{"compound": "bare Co(0001)", "system": "ordered monolayer of the amine C4H11N (R-NH2 → RNH2*, R = butyl), 3.81 molecules per nm², 1 per cell", "method": "rev-vdW-DF2", "remark": "not checked against measurements; uncertain by about 0.2 μB", "change in the ferromagnetic slab's spin moment on coating [μB per molecule]": -0.2}